{"compound": "LuCo₂Ge₂", "space_group": "I4/mmm", "system": "uniaxial ε_[001] = +3%, ε_⊥ = 0", "method": "HSE06", "theoretical band gap [eV]": 0.00}